{"compound": "reaction IrF6(g) + 3/2 N2H4(g) → Ir(s) + 3/2 N2(g) + 6 HF(g)", "method": "CCSD(T) with measured sublimation enthalpies", "ΔH_rxn(298 K) [eV]": -9.38}
{"compound": "RuCl4/SiH(CH3)3 process for Ru, RuCl4(g) + 4 SiH(CH3)3(g) → Ru(s) + 4 SiCl(CH3)3(g) + 2 H2(g)", "method": "ωB97M(2) with measured sublimation enthalpies", "remark": "the same calculation in ωB97M-V missed its lab check", "ΔH_rxn(298 K) [eV]": -6.77}
{"compound": "reaction Mo(N(CH3)2)4(g) + 16/3 O3(g) → Mo(s) + 8 CO2(g) + 12 H2(g) + 2 N2(g)", "method": "CCSD(T) with measured sublimation enthalpies", "ΔH_rxn(298 K) [eV]": -41.96}
{"compound": "reaction Rh(C2H4)2(acac)(g) + 19/2 O3(g) → Rh(s) + 2 C2H4(g) + 3 CO2(g) + 2 CO(g) + 19/2 O2(g) + 7/2 H2O(g)", "system": "acac: acetylacetonate", "method": "ωB97M-V with measured sublimation enthalpies", "remark": "this method missed its lab check", "ΔH_rxn(298 K) [eV]": -37.36}
{"compound": "the reaction Ni(tmeda)Cl2(g) + 5/4 Si2H6(g) → NiSi2(s) + tmeda(g) + 1/2 SiCl4(g) + 15/4 H2(g)", "system": "tmeda: tetramethylethylenediamine", "method": "CCSD(T) with measured sublimation enthalpies and rev-vdW-DF2's formation energy of the solid", "ΔH_rxn(298 K) [eV]": -1.91}
{"compound": "reaction 4 Ti(CH3)Cl3(g) + 5/2 [AlH(CH3)2]2(g) → TiAl2(s) + 3 TiCl4(g) + 3 Al(CH3)3(g) + 5 CH4(g)", "method": "ωB97M(2) with measured sublimation enthalpies and rev-vdW-DF2's formation energy of the solid", "remark": "the same calculation in ωB97M-V missed its lab check", "ΔH_rxn(298 K) [eV]": -3.01}